We ran r2SCAN+rVV10 on a wurtzite-type AlN(0001) layer contacted on both sides by grounded HfN(110) electrodes (8 cation planes thick, rock-salt HfN strained to fit the film, abrupt single-domain model, at the interface that the polarization points away from) (remark: not checked against measurements) and found that its areal density of contacts from the film's N to the electrode's Hf is 13.2 per nm², its shortest length of contacts from the film's N to the electrode's Hf is 2.10 Å, its mean length of contacts from the film's N to the electrode's Hf is 2.37 Å, its areal density of contacts from the film's Al to the electrode's Hf is 19.2 per nm², its shortest length of contacts from the film's Al to the electrode's Hf is 2.72 Å and its mean length of contacts from the film's Al to the electrode's Hf is 3.16 Å.